Calculated properties

Within PBE+D3(BJ), a V_H[0] center in HAlSe₂ (Pnma) (pure-element reservoirs, 32-atom supercell) (remark: doubtful: it includes the strain energy of another functional's geometry) is found to have a ΔEf of 0.87 eV.
Within SevenNet-l3i5+D3(BJ) (machine-learned potential), a S_Br center in a sheet of ZrAsBr (sublattice concentration 1/12) is found to have a ΔE_sub of -0.10 eV.
The (001) surface plane of CaBi₂ intermetallic (Cmcm) (9.1 Å thick film) was studied in r²SCAN, where its surface energy equals 0.48 J/m^2.
Within LDA, a Si_Al center in thallium aluminum fluoride TlAlF₄ (I4/mcm) (sublattice concentration 1/4) (remark: doubtful: it includes the strain energy of another functional's geometry) is found to have a ΔE_sub of 3.57 eV.